Computed values

[HSE] Si_C near the 4H-SiC(1-100)/SiO2 interface, 2.1 Å past interface 2 into 4H-SiC, position bonded to 4 silicon atoms (remark: one site in one model; a metastable level; includes a wider rearrangement of the stack; its rebonding leaves an atom further out short of a bond; not converged with the cell's size; its depth differs with its charge; this method missed its lab check; includes rebonding): vertical level above valence band of 4H-SiC (charge +4 to +3) = 1.64 eV, relaxation energy after the vertical transition (charge +4 to +3) = 1.33 eV, mass-weighted displacement ΔQ between the charge states (+4/+3) = 15.8 amu^½ Å
[r2SCAN with semicore states] non-crystalline In-Zn oxide of metal composition In:Zn = 1:5, Zn atom (bonded to 4 O at 1.94 to 2.11 Å), pristine, quenched model 5 (remark: such values missed their lab check; a learned potential made the glass): quadrupole coupling C_Q of ⁶⁷Zn = -18.5 MHz
[r2SCAN ΔSCF on r2SCAN+rVV10 geometries] low-cristobalite SiO2 (101) facet terminated by single silanols at 4.9/nm², Si atom (in C6H18ClInSbSi2; bonded to 3 C and Sb; one of 2 alike) of the adsorbed product of the step O-InCl2* + Sb(SiMe3)3 → O-InCl(Sb(SiMe3)2)* + SiMe3Cl (earlier: InCl3 monomer binds at O-H and loses Cl as HCl), 0.61 nm⁻² coverage (remark: its lab check passed, but had no case like this; the product may have lower forms; less sure, as electrons probably drifted into a level that the hole pulls down): core-level Si 2p3/2 binding energy (from the vacuum level of the adsorbate-free surface, calibrated to one measured line) = 105.66 eV, core-level Si 2p3/2 binding-energy shift (relative to the substrate's own line) = -2.98 eV, final-state (screening) part of the Si 2p3/2 shift (relative to the substrate's own line) = -1.12 eV
[HSE06 (partly with r2SCAN force constants) + T-matrix and Boltzmann transport] wurtzite ZnO [P63mc], Ag on Zn's site, charge -1, no free-carrier scattering, 1e20 defects/cm³ (remark: the same calculation in r2SCAN missed its lab check on dopants that give free carriers; the defect's scattering is probably a little low): mean phonon-defect scattering rate from the force-constant change alone (1.5 THz) = 30 ns⁻¹, mean phonon-defect scattering rate from the force-constant change alone (2 THz) = 100 ns⁻¹, mean phonon-defect scattering rate from the force-constant change alone (3 THz) = 58 ns⁻¹, mean phonon-defect scattering rate from the force-constant change alone (4 THz) = 58 ns⁻¹
[TASK on r2SCAN+rVV10 geometries] shorted metal-ferroelectric-metal structure of Pca2_1 Hf0.5Zr0.5O2(111) with Ru(0001) as top and bottom electrodes, film of 6 cation layers, cation-ordered alloy, lattice-matched hcp Ru, sharp interfaces and one domain, cubic fluorite as the P = 0 reference, first metal plane of the top electrode made of Al, P up, toward the top interface (remark: the same calculation in HSE06 missed its lab check): electron barrier (interface that the polarization points away from) = 2.08 eV, electron barrier (interface that the polarization points toward) = 1.75 eV, hole barrier (interface that the polarization points away from) = 3.22 eV, hole barrier (interface that the polarization points toward) = 3.56 eV
[GGA-PBEsol] perovskite-phase PbTiO3 with Zr occupying 6 of the Ti sites in 8 formula units, stress-free SQS, single configuration, sp. gr. Cc, pseudocubic c ≥ b ≥ a (remark: the same calculation in r2SCAN+rVV10 missed its lab check; the cell is polar, so this may be a frozen ferroelectric's response): soft-mode frequency along a = 71 cm-1, soft-mode frequency along b = 71 cm-1, soft-mode frequency along c = 80 cm-1, soft-mode share of the ionic permittivity along a = 0.31, soft-mode share of the ionic permittivity along b = 0.31, soft-mode share of the ionic permittivity along c = 0.14
[optB88-vdW on rev-vdW-DF2 geometries] bare rutile GeO2(110), ordered monolayer of the amine C18H39N (R-NH2 → RNH2*, R = octadecyl), 4.2 molecules per nm², 3 per cell (remark: this kind of calculation missed its lab check; sensitive to the slab's thickness; such changes were mostly too negative; not every molecule is bonded to the surface): change in work function on coating (the step in the vacuum level, with no band bending) = -2.99 eV
[r2SCAN+rVV10] NF3 adsorbed on bare Al(111), coverage 0.91 per nm², reacted: split into N (on Al) and 3 × F (on Al), 3 F-N bonds opened (remark: this method missed its lab check; other products may be lower): reactive adsorption energy from the gas (negative if exothermic) = -12.93 eV
[HSE06 ΔSCF on r2SCAN+rVV10 geometries] Si(100)(2×1) with 0.5 ML OH and 0.5 ML H paired on each dimer, with OH confined to one side of the row, surface O atom (bonded to H and Si, and to Al of the adsorbate; donating an H bond to O; level with the adsorbate-free surface's top heavy atom) beside intact adsorbed Al(NMe2)3, 0.85 nm⁻² coverage (remark: its lab check passed, but had no case like this; the surface is metastable, as it has a lower form; at best metastable, as a reacted form is lower): core-level O 1s binding energy (from the vacuum level of the adsorbate-free surface, calibrated to one measured line) = 537.50 eV
[HISS] an As vacancy with added H near the interface of Al2O3 on As-terminated GaAs(001), 0.7 Å into the GaAs from interface 1, the upper As-terminated (001) face of GaAs against Al2O3 (remark: one site in one model; the defect moves or rebonds away from this site; includes a wider rearrangement of the stack; its depth differs with its charge; not checked against measurements): binding energy (positive if bound) relative to a free H atom (charge +1 before and after) = 2.19 eV, binding energy (positive if bound) relative to a free H atom (charge 0 before and after) = 3.36 eV, binding energy (positive if bound) relative to a free H atom (Fermi level at the VBM of GaAs) = 3.17 eV
[HSE] MgZnSe2 [P-4m2], Zr on Zn's site, an ordered alloy, with the pure elements as reservoirs (remark: a hybrid suits this metal reservoir poorly; not checked against measurements): formation energy with Fermi level in mid gap = -0.04 eV, most stable charge with Fermi level in mid gap = 2 e, formation energy with Fermi level at valence band top (charge +2) = -2.98 eV, formation energy with Fermi level at valence band top (charge +1) = -1.44 eV, formation energy with Fermi level at valence band top (charge 0) = 1.20 eV
[ωB97M-V/SMD//B3LYP-D4 with 12 explicit outer waters] ionization equilibrium [Fe(CH2N5)(H2O)5]⁺ ⇌ H⁺ + [Fe(CH2N5)(OH)(H2O)4] in aqueous media, ligand, in any protonation state: 5-aminotetrazolate (remark: this method missed its lab check; the method's mean absolute error on like measurements is 1.6 log units): pKa at 25 °C = 8.1, standard Gibbs energy of reaction at 25 °C = 46.1 kJ/mol
[harmonic transition-state theory on r2SCAN+rVV10//rev-vdW-DF2] the reaction Pt(CH3)2(cod)* → Pt(CH2)(CH3)(cod)* + H* on Pt(111), cod: 1,5-cyclooctadiene (remark: the same calculation in rev-vdW-DF2 missed its lab check on barriers; an adsorbate's ring lies on the surface, and has nearly left its metal; it probably has a faster way to split): log10 of the backward rate constant in s⁻¹ (300 °C, per site at unit coverages) = 4.0
[r2SCAN+rVV10] hydrogenated a-SiC containing 42 atom % H (Si40C44H60 supercell), reaction Si-C + HBr → Si-Br + H-C of one molecule with one Si-C bond, one 1.88 Å Si–C bond picked for a low transition state, attacked Si bonded to 3 C and 1 Si, leaving C bonded to 2 H and 2 Si at 111°, 111° and 112° to the bond (remark: this method missed its lab check on reaction energies; the glass is a bond-switching model): free energy of reaction (each gas at 1 bar, 25 °C) = -0.10 eV, free energy of reaction (each gas at 1 bar, 400 °C) = 0.45 eV, free energy of reaction (each gas at 1 bar, 900 °C) = 1.17 eV
[rev-vdW-DF2] CH3 adsorbate on Si-terminated NiSi2(111) bearing 9.5 Cl atoms nm⁻², A = 1.15 nm² (remark: the surface itself rearranges; the layer rearranges into a higher form than its reference, and a lower one may exist): shortest bond from adsorbate C to surface Si = 1.89 Å, C-H bond length within the adsorbate = 1.10 Å
[r2SCAN with semicore states] non-crystalline Ga-Zn oxide of metal composition Ga:Zn = 1:2, O atom (bonded to 4 Zn at 1.92 to 2.10 Å), pristine, quenched model 5 (remark: such values missed their lab check; a learned potential made the glass): quadrupole coupling C_Q of ¹⁷O = 2.59 MHz
[rev-vdW-DF2] PtSSe stacked AbC AcB on a SnS2 layer, its Se side down and S side up (Se-Pt-S), site letters run upward, cations lowercase and anions uppercase, layers constrained to equal in-plane lattice constants (remark: not checked against measurements): electrostatic potential step (vacuum above minus below) = -620.1 mV, interlayer shear mode of rigid layers = 17.8 cm-1, interlayer breathing mode of rigid layers = 30.2 cm-1
[r2SCAN with half a core hole] amorphous In-Ga-Zn oxide (In:Ga:Zn = 2:3:1), O atom (neighbours Ga at 1.85 Å (which has 4 O), Zn at 2.11 Å (5 O), In at 2.13 Å (6 O), In at 2.24 Å (6 O)), defect-free, quenched sample 3, 1 eV broadening, energy scale calibrated to ZnO's measured peak (remark: not checked against measurements; a learned potential made the glass): peak cross-section of the O K-edge absorption (1st of 3 peaks) = 1.02 Mb, peak cross-section of the O K-edge absorption (2nd of 3 peaks) = 1.00 Mb, peak cross-section of the O K-edge absorption (3rd of 3 peaks) = 0.39 Mb
[LAK on r2SCAN geometries] amorphous In-Ga oxide (In:Ga = 1:5), Ga atom (bonded to 5 O at 1.83 to 2.31 Å), defect-free, quenched sample 7 (remark: such values missed their lab check; a learned potential made the glass; the sign means little, as η is near 1): quadrupole coupling C_Q of ⁷¹Ga = -10.9 MHz
[r²SCAN] ferroelectric LiTaO3 [R3c, No. 161], Pb-for-Ta substitution: Bader charge of the Pb atom (defect charge +3) = 2.22 e, Bader charge of the Pb atom (defect charge -1) = 2.25 e, Bader charge of the Pb atom (defect charge -3) = 1.45 e
[HSE06 on r2SCAN geometries] non-crystalline In-Zn oxide of metal composition In:Zn = 5:1, In atom (bonded to 6 O; 3.61 Å from the defect) at an O vacancy holding two H (charge +2; as one H on metal and a hydroxyl; the missing O was bonded to 2 In and 1 Zn; nearest metals Zn at 1.9 Å, In at 2.3 Å, In at 2.5 Å, Zn at 2.7 Å and In at 3.4 Å) (remark: such values missed their lab check, which had only other elements; a learned potential made the glass): quadrupole coupling C_Q of ¹¹⁵In = -200 MHz
[RPBE on r2SCAN+rVV10 geometries] shorted PbTiO3 FeCAP (P4mm phase, (001) orientation) with SrO-terminated SrRuO3(001) on both sides, TiO2-terminated film of 17 cation planes between cubic perovskite SrRuO3 electrodes strained to fit it, abrupt single-domain, a full Nb layer substituting the film's top terminal cations, P pointing toward the bottom electrode (remark: not checked against measurements; sensitive to the k-mesh; carriers spilled into the film in r2SCAN+rVV10, so barriers and fields reflect a pinned band edge, not the interface): out-of-plane electric field in the film (negative if it opposes the polarization) = -1.6 MV/cm
[ωB97M-V/SMD//B3LYP-D4] third transition state in the aqueous cleavage of the Si-O bond of Si(OSiH3)3-OH (a cluster model of SiO2) by water (helped by F⁻), 3 further explicit waters, etchant at 1 mol/L, associative path; at this point: Si-O breaks: Si-O Wiberg bond order (bond to the leaving group) = 0.23, intrinsic atomic orbital charge on the central Si = 1.88 e, intrinsic atomic orbital charge on the leaving O = -0.74 e
[HISS] rutile SnO2, Tc-for-Sn substitution, M_tot = 1 μ_B at q = +2, M_tot = 2 μ_B at q = +1: mass-weighted displacement ΔQ between the charge states (+2/+1) = 1.51 amu^½ Å, largest displacement of an atom between the charge states (+2/+1) = 0.09 Å
[rev-vdW-DF2] atomic H adsorbed on Al-terminated RuAl(100) precovered with 1.9 dmbd per nm², 1.61 nm² cell, dmbd: 2,3-dimethylbutadiene (remark: this method missed its lab check on clean surfaces; the clean surface's cell may differ in width): change in adsorption energy from the clean surface (positive if weaker) = -0.10 eV
[RPBE//rev-vdW-DF2] the reaction CH3CH2I* → C2H5* + I* on Mo(110) precovered with 5.3 Br per nm², 1.12 nm² cell (remark: the layer rearranges into a higher form than its reference, and a lower one may exist): reverse activation barrier from the separately adsorbed products = 1.35 eV, energy of the transition state less that on the clean surface, both relative to the gas = 1.05 eV
[r2SCAN on r2SCAN+rVV10 geometries] pristine Rh(111), surface Rh atom (bonded to 9 Rh, and to 2 C of the adsorbate; 0.2 Å above the adsorbate-free surface's top heavy atom; one of 2 alike) beside reacted RuCp2 (split into C5H5Ru (on Rh) and C5H5 (on Rh)), 1.01 nm⁻² coverage (remark: other products may be lower): Bader charge of Rh (ground state) = 0.06 e, Bader charge of Rh (with the core hole, counting its charge) = -0.06 e
[rev-vdW-DF2] Al(CH3)3 adsorbed on Al-terminated γ-TiAl(110) precovered with 3.7 CH3CH(CH3)O per nm², A = 1.37 nm² (remark: this method missed its lab check on clean surfaces; an adsorbed state may be short-lived; it may split as it lands; the search may have missed a lower arrangement of the layer): adsorption energy (negative if bound) = -0.37 eV
[r2SCAN-D4//ωB97X-D3(BJ)] the gas-phase protolysis AlF2I + HI → AlFI2 + HF (remark: the same calculation in ωB97M-V missed its lab check on activation energies; the saddle lies below the separated products): activation enthalpy at 298 K (from separated reactants, singlet path) = -16.2 kJ/mol
[PBEsol on HSE06 geometries] ferroelectric orthorhombic HfO2, complex formed by a La-for-Hf substitution and a C-for-O substitution, charge 0, spin 1/2, on the O site with 4 Hf at a mean 2.18 Å, about C1 symmetry, nucleus: Hf with 6 O at 1.99 to 2.30 Å and 1 C at 2.17 Å, 2.17 Å from the atom with the most spin (remark: the electron may be partly the host's own; the isotropic part lacks core polarization): isotropic ¹⁷⁷Hf hyperfine coupling a = 4.49 MHz, axial ¹⁷⁷Hf hyperfine coupling b (A∥ = a + 2b) = 2.32 MHz
[harmonic transition-state theory on r2SCAN+rVV10//rev-vdW-DF2] oxygen transfer from adsorbed HCHO to the N-terminated ε-TaN(10-11) surface to form adsorbed CH2 (remark: the same calculation in rev-vdW-DF2 missed its lab check on barriers): log10 of the forward rate constant in s⁻¹ (200 °C) = 4.4, log10 of the forward rate constant in s⁻¹ (300 °C) = 5.9, log10 of the forward rate constant in s⁻¹ (400 °C) = 7.0, log10 of the backward rate constant in s⁻¹ (300 °C, per site at unit coverages) = -8.0, log10 of the reaction probability per collision from the gas (300 °C) = 0.0
[r²SCAN] NbN [Fm-3m], under a constant hydrostatic tension of 2 GPa, in tension along [111], other stresses relaxed, stress and strain counted from the hydrostatic state (remark: in r2SCAN the structure is unstable, or nearly so, even before it's strained): true tensile stress (at 30% tensile strain) = 70.5 GPa, true tensile stress (at 32.5% tensile strain) = 76.7 GPa, true tensile stress (at 35% tensile strain) = 82.4 GPa, true tensile stress (at 37.5% tensile strain) = 87.4 GPa, true tensile stress (at 40% tensile strain) = 91.6 GPa, true tensile stress (at 42.5% tensile strain) = 94.9 GPa